{"formula": "ZrNbNi", "sg": "P21/m", "xc": "r2SCAN meta-GGA", "zirconium 4d occupation number per atom": 3.1, "occupied Zr 4d band center relative to the Fermi level [eV]": -2.08, "niobium 4d occupation number per atom": 4.4, "occupied Nb 4d band center relative to the Fermi level [eV]": -2.23, "nickel 3d occupation number per atom": 8.8, "occupied Ni 3d band center relative to the Fermi level [eV]": -2.47}
{"formula": "Sn3Tl2I8", "sg": "C2/m", "xc": "r²SCAN+rVV10", "thallium 6s occupation number per atom": 2.0, "Tl 6s-band center vs. VBM (occupied states) [eV]": -4.51, "thallium 6p occupation number per atom": 0.9, "tin 5s occupation number per atom": 2.0, "Sn 5s-band center vs. VBM (occupied states) [eV]": -5.46, "tin 5p occupation number per atom": 1.7}
{"formula": "Fe2Sc", "sg": "Fd-3m", "xc": "r2SCAN meta-GGA", "scandium 3d occupation number per atom": 2.0, "occupied Sc 3d band center relative to the Fermi level [eV]": -1.39, "iron 3d occupation number per atom": 6.8, "occupied Fe 3d band center relative to the Fermi level [eV]": -1.95}
{"formula": "Rh5CoV2", "sg": "Pbam", "xc": "r2SCAN meta-GGA", "vanadium 3d occupation number per atom": 3.8, "occupied V 3d band center relative to the Fermi level [eV]": -2.48, "cobalt 3d occupation number per atom": 7.7, "occupied Co 3d band center relative to the Fermi level [eV]": -2.40, "rhodium 4d occupation number per atom": 8.2, "occupied Rh 4d band center relative to the Fermi level [eV]": -3.22}